DFT results

| compound | space group | case | functional | remark | result |
|---|---|---|---|---|---|
| BaBi2O4 | R-3m | - | SevenNet-0+D3(BJ) (machine-learned potential) | - | average volume per atom 20.7 A^3/atom |
| tetragonal Au2Cu | I4/mmm, no. 139 | (001) surface plane, 5.7 Å film | LDA | - | workfunction 5.39 eV |
| cubic MnRuNiAl | F-43m, no. 216 | - | MACE-MPA-0 (machine-learned potential) | - | Hill shear modulus 73.00 GPa; polycrystalline Young's modulus (Hill) 193.3 GPa; C11 229.6 GPa; C12 160.0 GPa; C44 119.3 GPa; Hill-averaged Poisson ratio 0.324 |
| orthorhombic HfTe5 | Cmcm, no. 63 | Hf-site Bi, 1 in 6 | HSE06 | doubtful: it includes the strain energy of another functional's geometry | ΔE_sub 3.71 eV |
| monoclinic Ca4Zn2Cd2As3P | Pm, no. 6 | - | r2SCAN0 | - | computed bandgap energy 1.89 eV |
| HgZnS2 | Pna21 | - | Stillinger-Weber (force field) | - | lowest optical-branch frequency at the BZ center (negative for an imaginary mode) 56.85 cm⁻¹ |
| triclinic Fe5Co | P-1, no. 2 | - | r2SCAN | - | average volume per atom 11.6 A^3/atom |
| SnGe5SeTe5 | P1 | Ga substituting for Ge (site 4 of 5), 1 in 10 | PBEsol | - | lattice constant a 4.147 Å; cell length b 7.209 Å; length of lattice vector c 11.27 Å; average of the 6 shortest interatomic distances from the doping site 2.980 Å; relative change in volume per atom -1.379 % |
| rhombohedral SrGeF6 | R-3m, no. 166 | - | optB88-vdW | - | formation energy from the elements -3.28 eV/atom |
| cubic CrAl12 | Im-3, no. 204 | (001) surface plane, 7.5 Å film | PBEsol | - | density of states within about 0.2 eV of the Fermi energy 0.436 states/eV per atom; largest on-site spin moment 0.830 μB |
| hexagonal LaPdP | P6_3/mmc, no. 194 | - | PBEsol | - | average volume per atom 20.4 A^3/atom |
| tetragonal TiRh4Al5 | P4/mmm, no. 123 | (110) surface plane, 4.2 Å film | r2SCAN+SOC | doubtful: it includes the strain energy of another functional's geometry | surface energy σ 2.04 J m-2 |